LDA predicts that chalcopyrite CdSnP2 (I-42d) (+4.5% shear strain between [001] and [100]) (remark: doubtful: the gap is so narrow that the bands may be crossed or inverted) has a calculated smallest direct gap of 0.062 eV. In experiments on unstrained CdSnP2 (chalcopyrite, I-42d), the band gap is 1.17 eV (298 K, direct).
MACE-MPA-0 (machine-learned potential) predicts that In4SbAsBi2 (I-4, no. 82) has a lowest optical phonon at the zone centre (negative if imaginary) of 34.75 cm⁻¹.